DFT results

r2SCAN gives ZrSnI4Cl2 (P-1) a mean clamped-ion dielectric constant of 6.303 and a directionally averaged long-wavelength refractive index of 2.511. LDA gives LaCoH6 (R-3m) (-1.5% biaxial strain in the (0001) plane, other dimensions held) (remark: without LO-TO splitting) a maximum zone-center phonon frequency (no LO-TO splitting) of 1963 cm^-1. HSE06 gives YCu5Te (yttrium copper telluride) (P4/mmm) (with the lattice vectors of YPd5Te) a computed electronic band gap of 0.00 eV. TASK predicts that MgSr2TeO6 (C2/m) has a computed direct gap E_g,dir of 4.294 eV. B3PW91 gives Al3PAsSb (C222) (uniaxially strained by -3% along [010]) a computed direct gap E_g,dir of 2.244 eV. PBEsol gives Sn2V2CGe3 (Pmm2) a total magnetic moment per atom of 0.05 Bohr magnetons per atom. r2SCAN gives Al2NaS3I (Cm) (with the lattice vectors of AgAl2S3I) a computed direct gap E_g,dir of 2.779 eV. HSE06 gives CuInI4 (I-4) a computed electronic band gap of 2.43 eV. AM05 predicts that CoPd3Si8 (cobalt palladium silicide) (Pm-3m) has an electronic density of states near the Fermi level (within about 0.4 eV) of 0.246 states/eV per atom. LDA predicts that BaSrAuSb (F-43m) has a B_0 of 45 GPa. HSE06 predicts that Mg6CdO7 (magnesium cadmium oxide) (I4/mmm) has a computed electronic band gap of 2.98 eV. PBEsol predicts that FePSe (Pmn21) has a frequency of the lowest Γ-point optical mode (negative values denote imaginary frequencies) of 159.8 cm^-1.